{"compound": "CdZnTe2", "space_group": "No. 160", "method": "r2SCAN+rVV10", "ab-plane effective electron mass [m_e]": 0.11, "effective electron mass in the c direction [m_e]": 0.13}
{"compound": "Na3PdRh3O8", "space_group": "No. 166", "method": "r²SCAN", "ab-plane effective electron mass [m_e]": 1.5, "effective electron mass in the c direction [m_e]": 1.9}
{"compound": "Sr2AsH", "space_group": "No. 14", "method": "r2SCAN+rVV10", "electron effective mass along [101] [m_e]": 0.56, "electron effective mass along the b axis [m_e]": 1.3, "electron effective mass along [10−1] [m_e]": 2.4}
{"compound": "La2NiTiO6", "space_group": "No. 148", "method": "r2SCAN+U", "ab-plane effective electron mass [m_e]": 7.5, "effective electron mass in the c direction [m_e]": 7.3}